Calculated properties

crystal; system; functional; integrated spin density summed over all Ga sites [electrons]; integrated spin density summed over all N sites [electrons]; integrated spin density summed over all Rh sites [electrons]
wurtzite GaN; rhodium dopant on a gallium site, charge -1, spin 3/2, about C3v symmetry; DD-PBE0 on HSE06 geometries; 0.13; 0.80; 2.07